Calculated properties

Q: What does DFT (r2SCAN) give for tetragonal Ta2AsPO10 (P-4m2) (remark: doubtful)?
A: The hole mass (harmonic mean over directions) is 1.918 m_e.